Calculations on substitutional B on the C site in CGeSi2 (P6_3mc, no. 186) (1 in every 8 substituted) with MACE-MPA-0 (machine-learned potential) yield a substitution energy of -0.40 eV.

With DFT (LDA), we obtain for Li2ZrMoO6 (R-3) a lowest optical phonon at the zone centre (negative if imaginary) of 90.39 cm⁻¹, a mean electronic relative permittivity of 6.353, a long-wavelength refractive index (mean over directions) of 2.521 and a birefringence (extraordinary less ordinary index) of 0.067.

With SevenNet-l3i5+D3(BJ) (machine-learned potential), we obtain for the Na3As-type Li3P(11-20) surface (d_slab = 8.5 Å) a surface energy of 1.15 J/m².

With PBE+D3(BJ), we obtain for a freestanding sheet of InN2P (P3m1, no. 156) (4L) a mean distance to the nearest neighbour of 1.811 Å, a height between the outermost atoms of 25.49 Å and a mean spacing of the layers of 7.240 Å.

With DFT (r2SCAN), we obtain for substitutional P on the O site in antiperovskite Ca3OPb (Pm-3m, no. 221) (1 in every 7 substituted) a lattice constant a of 4.926 Å, a mean distance from the doped site to its 6 nearest neighbours of 2.632 Å and a change in volume per atom of 4.986 %.

With DFT (r2SCAN), we obtain for the Hf3O8Si(010) surface (Cmmm, no. 65) (d_slab = 9.9 Å) (remark: doubtful: it includes the strain energy of another functional's geometry) a surface energy of 1.21 J/m².

With PET-OMat-S+D3(BJ) (machine-learned potential), we obtain for a neutral S vacancy (next to 3 Hg and 1 Zn) in ordered Hg0.5Zn0.5S (Cm, no. 8) (biaxial ε_∥ = +0.5%, (10-10) plane in the ordered lattice's basis, cell size 32 atoms, μ_i at pure-element values) a defect formation energy of 0.89 eV.

Calculations on MnP-type AsCo with DFT (PBEsol) (remark: doubtful: the average over energy may be far from the value at the Fermi level itself, and can even change the other way) yield a spin polarisation near the Fermi level of 6.65 %.